Calculated properties

gaseous GaMe3(NH3) (name: amminetrimethylgallium) was studied in CCSD(T)//ωB97X-D3(BJ) (remark: not checked against measurements), where its ionisation energy (vertical) equals 8.92 eV and its adiabatic IE equals 7.88 eV.

Within r2SCAN-D4//ωB97X-D3(BJ), gaseous In(hmds) (name: (bis(trimethylsilyl)amido)indium) (remark: not checked against measurements) is found to have an ionisation energy (vertical) of 7.79 eV, an adiabatic IE of 7.42 eV, an EA_vert of 0.26 eV, an electron affinity (adiabatic) of 0.47 eV and an anion vertical detachment energy of 0.61 eV.